According to DFT-r2SCAN, the (100) surface of NiZrHf2 in Pnma, No. 62 (8.8 Å thin film) has a γ_surf of 1.97 J m-2.
According to DFT-r2SCAN, the (110) surface of Fr2TeS2 in Cmc21, No. 36 (19.2 Å thin film) has a γ_surf of 0.17 J m-2.
At the DFT-r2SCAN level, the (10-10) surface of InPd3Hf2 in P-3m1, No. 164 (8.0 Å thin film) shows a γ_surf of 1.60 J m-2.
At the r2SCAN+SOC level, the (010) surface of SnCdTlKTe4 in I222, No. 23 (12.6 Å thin film) (remark: doubtful: it includes the strain energy of another functional's geometry) shows a γ_surf of 0.18 J m-2.